formula & space group & case & functional & remark & result \\
\hline
B2 RuAl & - & Ta(Al) & RPBE & not checked against measurements & relaxation volume 5.1 Å³; slope of the formation energy with tensile biaxial strain in the (001) plane -66 meV/%; slope of the formation energy with tensile strain under uniaxial stress along [100] -22 meV/% \\
gaseous PtF6 & - & name: platinum hexafluoride & ωB97M-V//ωB97X-D3(BJ) & not checked against measurements; far from the other functionals & adiabatic ionization energy 13.92 eV; vertical electron affinity 6.90 eV; adiabatic electron affinity 7.08 eV; anion vertical detachment energy 7.36 eV \\
bromine transfer from adsorbed Al(CH3CH(CH2)CH3)Br to the Al-terminated Al3Ti(110) surface leaving adsorbed Al(CH3CH(CH2)CH3) & - & - & r²SCAN+rVV10//rev-vdW-DF2 & the same calculation in rev-vdW-DF2 missed its lab check; the top lies below the separated reactants or products & activation barrier from the adsorbed reactant 0.17 eV \\
amorphous SiO2 with 4.1 OH/nm² & - & inhibitor layer of butanethiol (bound by BuSH + OH* → C4H9S* + H2O), 1.45 nm² cell & ωB97M-V//r²SCAN+rVV10 & r2SCAN+rVV10 missed its lab check on layers' densities and losses; one patch of a glass that a learned potential made; the slab has a lower form; this layer may not form & reaction energy per added molecule (from 0 to 0.7 per nm²) 0.20 eV; reaction energy per added molecule (from 0.7 to 1.4 per nm²) 0.33 eV; reaction energy per added molecule (from 1.4 to 2.1 per nm²) 0.10 eV; reaction energy per added molecule (from 2.1 to 2.8 per nm²) 0.24 eV \\
substitutional Si at a lattice site 4.6 Å below the stepped Ir(211) surface & - & - & rev-vdW-DF2 & this method missed its lab check on pure metals & substitution energy (Si taken from solid Si, Ir returned to solid Ir) -0.18 eV \\
the gas-phase dissociation GeH2(C2H4) → GeH(C2H4) + H & - & - & CCSD(T)//ωB97X-D3(BJ) & not checked against measurements & bond dissociation energy at 0 K 2.93 eV \\
(Sc, Ta)-codoped t-ZrO2 (P42/nmc) with dopants on 6.25% and 6.25% of cation sites, respectively & - & stress-free, one quasi-random Zr28Sc2Ta2O64 cell & DFT-PBEsol & the same calculation in r2SCAN+rVV10 missed its lab check & mean static permittivity (at fixed strain) 56.7; lowest principal static permittivity (at fixed strain) 20.0; middle principal static permittivity (at fixed strain) 70.7; highest principal static permittivity (at fixed strain) 79.4 \\
m-HfO2 & - & (Ti(Hf)–N(i)) defect complex, in its lowest form at each charge & DFT-r2SCAN & not checked against measurements & relaxation volume (charge +2, Fermi level at the valence band top) -1.3 Å³; relaxation volume (charge +2, Fermi level at the conduction band bottom) 0.4 Å³ \\
GaN(10-10) surface terminated by one NH2 per top-layer Ga and one H per top-layer N & - & reaction N-GaMe2* + H → N-GaMe* + CH4 (ligand's removal by a hydrogen atom; following N-H* + GaMe3 → N-GaMe2* + CH4; the grafted Ga is bonded to one N and one NH2 of the surface), 0.99 nm² cell & HSE06-D3(BJ)//r²SCAN+rVV10 & not checked against measurements; a higher saddle may lie on the way; a lower path may exist; the saddle covers only part of the step; the saddle may be that of another motion & activation barrier (from the adsorbed state) 0.85 eV; transition-state energy (relative to the separated reactants) 1.17 eV; overall barrier (largest rise from any state to a later one, desorption included) 1.17 eV \\
H2S adsorbed on hydroxylated anatase TiO2(001) with 4.7 × 10¹⁴ terminal OH per cm² & - & coverage 0.78 per nm², intact & RPBE-D3//r²SCAN+rVV10 & not checked against measurements; the real surface's reconstruction is left out & adsorption energy (negative if bound) -0.46 eV \\
HfZrO4 & Pc & F on O's site next to interstitial H, polar orthorhombic phase, Hf and Zr in alternate (001) planes, charge -1, spin 1/2, on the O site with 1 Hf and 2 Zr at a mean 2.11 Å, about C1 symmetry, nucleus: Hf with 7 O at 2.04 to 2.25 Å, 3.45 Å from the atom with the most spin & DD-PBE0 on HSE06 geometries & hardly checked against measurements for such a metal; this charge is never the stable one; the isotropic part lacks core polarization & isotropic ¹⁷⁷Hf hyperfine coupling a 17.5 MHz; axial ¹⁷⁷Hf hyperfine coupling b (A∥ = a + 2b) -0.29 MHz \\
the reaction MoO(OH)* → MoO2* + H* on Mo/Si-terminated tetragonal MoSi2(110) & - & - & RPBE//rev-vdW-DF2 & this method puts whole depositions too far uphill & reaction energy (each species adsorbed separately) -0.04 eV \\